First-principles data

C₁₂H₁₄N₂O₄Zn (space group #2) by r2SCAN+rVV10 shifted to the HSE06 gap => calculated offset of the absorption onset above the band gap 0.00 eV, absorption threshold for vertical transitions at α = 10 μm⁻¹ 2.62 eV, optical absorption coefficient for vertical transitions at a wavelength of 589 nm 0.00 per μm, ideal PCE at 0.5 μm absorber thickness (direct transitions only) 10.9 %
monoclinic GaTlSe₂ by r2SCAN+rVV10 shifted to the HSE06 gap => calculated offset of the absorption onset above the band gap 0.43 eV, absorption threshold for vertical transitions at α = 10 μm⁻¹ 3.03 eV, optical absorption coefficient for vertical transitions at a wavelength of 589 nm 0.71 per μm, ideal PCE at 0.5 μm absorber thickness (direct transitions only) 15.2 %
MnP₄O₁₂ (space group #15) by r2SCAN+U shifted to the HSE06 gap => calculated offset of the absorption onset above the band gap 0.15 eV, absorption threshold for vertical transitions at α = 10 μm⁻¹ 3.78 eV, optical absorption coefficient for vertical transitions at a wavelength of 589 nm 0.87 per μm, ideal PCE at 0.5 μm absorber thickness (direct transitions only) 14.3 %
PrLaCs₂Se₄ (space group #10) by r2SCAN+rVV10 shifted to the HSE06 gap (remark: 4f levels left out) => calculated offset of the absorption onset above the band gap 0.34 eV, absorption threshold for vertical transitions at α = 10 μm⁻¹ 3.24 eV, optical absorption coefficient for vertical transitions at a wavelength of 589 nm 0.00 per μm, ideal PCE at 0.5 μm absorber thickness (direct transitions only) 3.7 %
C₁₆H₂₀MnN₂O₁₈ (space group #2) by r2SCAN+U+rVV10 shifted to the HSE06 gap => calculated offset of the absorption onset above the band gap 0.02 eV, absorption threshold for vertical transitions at α = 10 μm⁻¹ 3.72 eV, optical absorption coefficient for vertical transitions at a wavelength of 589 nm 5.1 per μm, ideal PCE at 0.5 μm absorber thickness (direct transitions only) 7.9 %
Np₃URb₃Se₈ (space group #166) by r2SCAN+rVV10 shifted to the HSE06 gap => calculated offset of the absorption onset above the band gap 0.11 eV, absorption threshold for vertical transitions at α = 10 μm⁻¹ 2.16 eV, optical absorption coefficient for vertical transitions at a wavelength of 589 nm 6.7 per μm, ideal PCE at 0.5 μm absorber thickness (direct transitions only) 23.5 %
Sr2PtIrO6 (space group C2/m) by r2SCAN shifted to the HSE06 gap => calculated offset of the absorption onset above the band gap 0.07 eV, absorption threshold for vertical transitions at α = 10 μm⁻¹ 1.33 eV, optical absorption coefficient for vertical transitions at a wavelength of 589 nm 38 per μm, ideal PCE at 0.5 μm absorber thickness (direct transitions only) 30.9 %
Ag₂RbFrTe₂ (space group #164) by r2SCAN+rVV10 shifted to the HSE06 gap => calculated offset of the absorption onset above the band gap 0.02 eV, absorption threshold for vertical transitions at α = 10 μm⁻¹ 2.18 eV, optical absorption coefficient for vertical transitions at a wavelength of 589 nm 7.8 per μm, ideal PCE at 0.5 μm absorber thickness (direct transitions only) 32.1 %
CuCeLiS₃ (space group #11) by r2SCAN shifted to the HSE06 gap => calculated offset of the absorption onset above the band gap 0.09 eV, absorption threshold for vertical transitions at α = 10 μm⁻¹ 1.36 eV, optical absorption coefficient for vertical transitions at a wavelength of 589 nm 36 per μm, ideal PCE at 0.5 μm absorber thickness (direct transitions only) 29.9 %
Mn2VO9 (space group P21) by r2SCAN+U+rVV10 shifted to the HSE06 gap => calculated offset of the absorption onset above the band gap 0.16 eV, absorption threshold for vertical transitions at α = 10 μm⁻¹ 2.25 eV, optical absorption coefficient for vertical transitions at a wavelength of 589 nm 0.55 per μm, ideal PCE at 0.5 μm absorber thickness (direct transitions only) 17.3 %
UAuCsS₃ (space group #63) by r2SCAN+rVV10 shifted to the HSE06 gap => calculated offset of the absorption onset above the band gap 0.12 eV, absorption threshold for vertical transitions at α = 10 μm⁻¹ 2.51 eV, optical absorption coefficient for vertical transitions at a wavelength of 589 nm 0.00 per μm, ideal PCE at 0.5 μm absorber thickness (direct transitions only) 11.7 %
V₂MnO₅ (space group #63) by r2SCAN+U shifted to the HSE06 gap => calculated offset of the absorption onset above the band gap 0.03 eV, absorption threshold for vertical transitions at α = 10 μm⁻¹ 2.44 eV, optical absorption coefficient for vertical transitions at a wavelength of 589 nm 0.00 per μm, ideal PCE at 0.5 μm absorber thickness (direct transitions only) 19.6 %
PtGeS (space group #29) by r2SCAN shifted to the HSE06 gap => calculated offset of the absorption onset above the band gap 0.58 eV, absorption threshold for vertical transitions at α = 10 μm⁻¹ 2.11 eV, optical absorption coefficient for vertical transitions at a wavelength of 589 nm 9.8 per μm, ideal PCE at 0.5 μm absorber thickness (direct transitions only) 15.1 %
SnSr₃At₂ (space group #71) by r2SCAN+rVV10 shifted to the HSE06 gap => calculated offset of the absorption onset above the band gap 0.16 eV, absorption threshold for vertical transitions at α = 10 μm⁻¹ 1.34 eV, optical absorption coefficient for vertical transitions at a wavelength of 589 nm 35 per μm, ideal PCE at 0.5 μm absorber thickness (direct transitions only) 6.2 %
C₁₁H₁₂N₄O₇S (space group #1) by r2SCAN+rVV10 shifted to the HSE06 gap => calculated offset of the absorption onset above the band gap 0.08 eV, absorption threshold for vertical transitions at α = 10 μm⁻¹ 2.84 eV, optical absorption coefficient for vertical transitions at a wavelength of 589 nm 0.00 per μm, ideal PCE at 0.5 μm absorber thickness (direct transitions only) 9.1 %
MnLaBa₂Se₅ (space group #36) by r2SCAN+rVV10 shifted to the HSE06 gap => calculated offset of the absorption onset above the band gap 0.05 eV, absorption threshold for vertical transitions at α = 10 μm⁻¹ 0.84 eV, optical absorption coefficient for vertical transitions at a wavelength of 589 nm 8.8 per μm, ideal PCE at 0.5 μm absorber thickness (direct transitions only) 22.8 %
SmTbO2Te (space group I4mm) by r2SCAN shifted to the HSE06 gap (remark: 4f levels left out) => calculated offset of the absorption onset above the band gap 1.04 eV, absorption threshold for vertical transitions at α = 10 μm⁻¹ 3.12 eV, optical absorption coefficient for vertical transitions at a wavelength of 589 nm 0.00 per μm, ideal PCE at 0.5 μm absorber thickness (direct transitions only) 2.9 %
ordered Rb₀.₅Li₀.₅NdS₂ (space group #63) by r2SCAN+rVV10 shifted to the HSE06 gap (remark: 4f levels left out) => calculated offset of the absorption onset above the band gap 0.44 eV, absorption threshold for vertical transitions at α = 10 μm⁻¹ 3.44 eV, optical absorption coefficient for vertical transitions at a wavelength of 589 nm 0.00 per μm, ideal PCE at 0.5 μm absorber thickness (direct transitions only) 3.8 %
Ca₃NaSb₂H (space group #71) by r2SCAN+rVV10 shifted to the HSE06 gap => calculated offset of the absorption onset above the band gap 0.35 eV, absorption threshold for vertical transitions at α = 10 μm⁻¹ 2.56 eV, optical absorption coefficient for vertical transitions at a wavelength of 589 nm 3.0 per μm, ideal PCE at 0.5 μm absorber thickness (direct transitions only) 18.7 %
WCl₅ (space group #12) by r2SCAN+U+rVV10 shifted to the HSE06 gap => calculated offset of the absorption onset above the band gap 0.18 eV, absorption threshold for vertical transitions at α = 10 μm⁻¹ 2.71 eV, optical absorption coefficient for vertical transitions at a wavelength of 589 nm 0.86 per μm, ideal PCE at 0.5 μm absorber thickness (direct transitions only) 21.9 %
Au₂BaSe₂ (space group #141) by r2SCAN+rVV10 shifted to the HSE06 gap => calculated offset of the absorption onset above the band gap 0.05 eV, absorption threshold for vertical transitions at α = 10 μm⁻¹ 3.32 eV, optical absorption coefficient for vertical transitions at a wavelength of 589 nm 0.00 per μm, ideal PCE at 0.5 μm absorber thickness (direct transitions only) 15.3 %
BiTeBr (space group #156) by r2SCAN shifted to the HSE06 gap+SOC => calculated offset of the absorption onset above the band gap 0.06 eV, absorption threshold for vertical transitions at α = 10 μm⁻¹ 1.50 eV, optical absorption coefficient for vertical transitions at a wavelength of 589 nm 20 per μm, ideal PCE at 0.5 μm absorber thickness (direct transitions only) 23.0 %
ordered Rb₀.₅Li₁.₅NpS₃ (space group #12) by r2SCAN+rVV10 shifted to the HSE06 gap => calculated offset of the absorption onset above the band gap 0.12 eV, absorption threshold for vertical transitions at α = 10 μm⁻¹ 2.64 eV, optical absorption coefficient for vertical transitions at a wavelength of 589 nm 0.00 per μm, ideal PCE at 0.5 μm absorber thickness (direct transitions only) 17.5 %
WSn₃Pb₄O₁₃ (space group #160) by r2SCAN shifted to the HSE06 gap => calculated offset of the absorption onset above the band gap 0.75 eV, absorption threshold for vertical transitions at α = 10 μm⁻¹ 3.61 eV, optical absorption coefficient for vertical transitions at a wavelength of 589 nm 0.00 per μm, ideal PCE at 0.5 μm absorber thickness (direct transitions only) 3.0 %